We ran PBEsol on PdPtFe<sub>2</sub>Si<sub>2</sub> (P4mm) and found that its density of states within about 0.4 eV of the Fermi level is 0.666 states/eV per atom, its spin polarisation near the Fermi level is -64.47 % and its largest spin moment on one atom is 1.779 μB. When MnPd14Au (P4/mmm) is calculated with HSE12s, the density of states within about 0.4 eV of the Fermi level is 0.494 states/eV per atom, the spin polarisation near the Fermi level is -62.15 % and the largest spin moment on one atom is 4.566 μB. When neutral Cu on the Ru site in CuNiRu<sub>2</sub> (P4/mmm) (36-atom supercell) is calculated with PBEsol, the density of states within about 0.4 eV of the Fermi level is 1.218 states/eV per atom. When CuSrSi<sub>2</sub> (P2<sub>1</sub>/m) is calculated with GAM, the density of states within about 0.4 eV of the Fermi level is 0.351 states/eV per atom. When a neutral H interstitial in HfPd2Ag (P4/mmm) (32-atom cell) is calculated with vdW-DF3-opt2, the density of states within about 0.4 eV of the Fermi level is 0.370 states/eV per atom. We ran PBEsol on neutral Mg on the Sc site in Al<sub>9</sub>Sc<sub>2</sub>Mg (P4/mmm) (48-atom supercell) and found that its density of states within about 0.4 eV of the Fermi level is 0.377 states/eV per atom. We ran MS-PBEl on W<sub>2</sub>NbTiN<sub>4</sub> (Amm2) and found that its density of states within about 0.4 eV of the Fermi level is 0.274 states/eV per atom. We ran PBEsol on an Au-for-Ir substitution in CuIr<sub>2</sub>Zr (P4/mmm) (12.5% Au doping) and found that its density of states within about 0.4 eV of the Fermi level is 0.484 states/eV per atom. We ran PBEsol on a neutral Ni vacancy in Pd3NiSe4 (P42/m) (32-atom cell) (remark: doubtful: the average over energy may be far from the value at the Fermi level itself, and can even change the other way) and found that its density of states within about 0.4 eV of the Fermi level is 0.428 states/eV per atom. When Hf<sub>2</sub>PS<sub>2</sub> (C2/m) is calculated with r²SCAN+D3(BJ), the density of states within about 0.4 eV of the Fermi level is 0.281 states/eV per atom. We ran HSE06 on Hf6ZrNbN8 (P3m1) and found that its density of states within about 0.4 eV of the Fermi level is 0.190 states/eV per atom. When a neutral Al-on-Ta antisite (site 2 of 3) in Zr3Ta3Al2C4 (P3m1) (36-atom cell) is calculated with HISS, the density of states within about 0.4 eV of the Fermi level is 0.262 states/eV per atom. When AgCuCl<sub>8</sub> (C2) is calculated with SOGGA11, the density of states within about 0.4 eV of the Fermi level is 0.457 states/eV per atom. When WAl12 (Im-3) is calculated with rev-vdW-DF2 (remark: doubtful), the density of states within about 0.4 eV of the Fermi level is 0.319 states/eV per atom. We ran SG4 on an Ag-for-Pd substitution in RhPdBaGe<sub>2</sub> (I-4m2) (site fraction 1/5) and found that its density of states within about 0.4 eV of the Fermi level is 0.645 states/eV per atom. When PdSrP (Amm2) is calculated with r²SCAN+SOC, the density of states within about 0.4 eV of the Fermi level is 0.468 states/eV per atom. We ran MS-B86bl on TiHf<sub>3</sub>N (Pm-3m) and found that its density of states within about 0.4 eV of the Fermi level is 0.888 states/eV per atom. When an Al-for-Si substitution (site 3 of 4) in Ni<sub>3</sub>Pt<sub>3</sub>Ge<sub>2</sub>Si<sub>4</sub> (Pmm2) (site fraction 1/16) is calculated with r2SCAN, the density of states within about 0.4 eV of the Fermi level is 0.249 states/eV per atom. We ran r2SCAN on a neutral vacant Ge site in La<sub>8</sub>Ge<sub>3</sub>Se<sub>5</sub> (R-3m) (32-atom supercell) and found that its density of states within about 0.4 eV of the Fermi level is 0.416 states/eV per atom. We ran optB86b-vdW on a Cl-for-Te substitution (site 2 of 2) in MoTa<sub>2</sub>Se<sub>4</sub>Te<sub>2</sub> (P3m1) (site fraction 1/8) (remark: doubtful: the cells may differ in a second way, such as a distortion that only some of them made, so their differences needn't come from the stated change) and found that its density of states within about 0.4 eV of the Fermi level is 0.553 states/eV per atom. We ran r²SCAN+SOC on a Zn-for-Ti substitution in NiAs-type titanium monoselenide (P6<sub>3</sub>/mmc) (site fraction 1/18) and found that its density of states within about 0.4 eV of the Fermi level is 0.721 states/eV per atom. We ran vdW-DF2 on a neutral vacant C site (site 1 of 3) in Cr<sub>2</sub>Ti<sub>6</sub>C<sub>3</sub>N<sub>5</sub> (P1) (32-atom supercell) and found that its density of states within about 0.4 eV of the Fermi level is 0.412 states/eV per atom, its spin polarisation near the Fermi level is -6.98 %, its net spin moment of the cell is 7.215 μB and its largest spin moment on one atom is 2.050 μB. We ran LDA on ordered Si<sub>0.5</sub>Sn<sub>0.5</sub> (I-4m2) and found that its density of states within about 0.4 eV of the Fermi level is 0.098 states/eV per atom. When Ga<sub>2</sub>Ni<sub>2</sub>Ca (Fmmm) is calculated with PBEsol, the density of states within about 0.4 eV of the Fermi level is 0.591 states/eV per atom. When TiNb2Mo4Ag (C2/m) is calculated with r2SCAN (remark: doubtful: the average over energy may be far from the value at the Fermi level itself, and can even change the other way), the density of states within about 0.4 eV of the Fermi level is 0.980 states/eV per atom. When AlRh<sub>2</sub>Ta (I4/mmm) is calculated with TASK, the density of states within about 0.4 eV of the Fermi level is 0.357 states/eV per atom. We ran PBEsol on Y2Co3Ge (P63/mmc) and found that its density of states within about 0.4 eV of the Fermi level is 1.158 states/eV per atom, its shear modulus (Hill average) is 66.15 GPa, its Young's modulus (Hill average) is 171.2 GPa, its elastic constant C11 is 249.7 GPa, its elastic constant C12 is 75.68 GPa and its elastic constant C13 is 90.41 GPa. When a neutral vacant Nb site in PdNb<sub>3</sub> (Pm-3n) (32-atom supercell) is calculated with PBEsol, the density of states within about 0.4 eV of the Fermi level is 1.046 states/eV per atom. When a Hf-for-Zr substitution in W<sub>4</sub>NbZr (F-43m) (site fraction 1/4) is calculated with SCAN, the density of states within about 0.4 eV of the Fermi level is 0.552 states/eV per atom. When a Ga-for-Ge substitution in AgMg<sub>2</sub>GeTe<sub>4</sub> (I-42m) (site fraction 1/5) is calculated with HSE06, the density of states within about 0.4 eV of the Fermi level is 0.243 states/eV per atom. We ran vdW-DF3-opt1 on a neutral Sc vacancy (site 3 of 3) in Sc5NO5 (C2/m) (33-atom cell) and found that its density of states within about 0.4 eV of the Fermi level is 0.199 states/eV per atom. When an Au-for-Ti substitution in Pt<sub>8</sub>Ti (I4/mmm) (20% Au doping) is calculated with HSE06, the density of states within about 0.4 eV of the Fermi level is 0.736 states/eV per atom.